Simulation summary

According to optB88-vdW//r2SCAN+rVV10, an inhibitor layer of bis(dimethylamino)dimethylsilane (bound by SiMe2(NMe2)2 → SiC6H17N2* + ½ H2) on Cu(111) (clean surface) (1.48 nm² cell) (remark: r2SCAN+rVV10 missed its lab check on layers' densities and losses; this layer may not form) has a reaction energy per additional molecule on increasing the coverage from 0 to 0.7 nm⁻² of -0.05 eV and a reaction energy per additional molecule on increasing the coverage from 0.7 to 1.3 nm⁻² of -0.10 eV.
At the optB88-vdW on rev-vdW-DF2 geometries level, an ordered monolayer of the carboxylic acid C7H6O2 (R-COOH → RCOO* + H*, R = phenyl, H* on a surface anion) on bare (101) surface of anatase TiO₂ (remark: not checked against measurements; a small difference, which magnifies errors) shows a reaction energy ΔEr per molecule inserted into the monolayer (from 2.58 to 3.45 molecules/nm², negative if downhill) of -1.9 eV.
According to ωB97M-V//r2SCAN+rVV10, an inhibitor layer of HCOOH (bound by HCOOH + OH* → CHO2* + H2O) on amorphous Al2O3 with 7.2 OH per nm² (1.11 nm² cell) (remark: r2SCAN+rVV10 missed its lab check on layers' densities and losses; one patch of a glass that a learned potential made; sensitive to the site; the slab has a lower form) has a reaction energy per additional molecule on increasing the coverage from 0 to 0.9 nm⁻² of -0.72 eV, a reaction energy per additional molecule on increasing the coverage from 0.9 to 1.8 nm⁻² of -0.76 eV, a reaction energy per additional molecule on increasing the coverage from 1.8 to 2.7 nm⁻² of -0.11 eV, a reaction energy per additional molecule on increasing the coverage from 2.7 to 3.6 nm⁻² of -0.37 eV, a reaction energy per additional molecule on increasing the coverage from 3.6 to 4.5 nm⁻² of -0.10 eV and a reaction energy per additional molecule on increasing the coverage from 4.5 to 5.4 nm⁻² of 0.33 eV.
At the ωB97M-V//r2SCAN+rVV10 level, an inhibitor layer of trimethylamine (bound by NMe3 → NMe3*) on a-HfO₂ with an OH site density of 6.7 sites/nm² (1.19 nm² cell) (remark: r2SCAN+rVV10 missed its lab check on layers' densities and losses; one more molecule would fit; one patch of a glass that a learned potential made; this layer may not form) shows a reaction energy per additional molecule on increasing the coverage from 0.8 to 1.7 nm⁻² of -0.81 eV and a reaction energy per additional molecule on increasing the coverage from 1.7 to 2.5 nm⁻² of -0.56 eV.